formula & system & theory & shortest bond length from Fe to Cl [Å] & longest bond length from Fe to Cl [Å] & bond length from Fe to hydroxide [Å] \\
\hline
[FeCl$_{3}$(OH)]⁻(aq) & tetrahedral, sextet & B3LYP-D4/C-PCM with no outer waters & 2.247 & 2.252 & 1.845 \\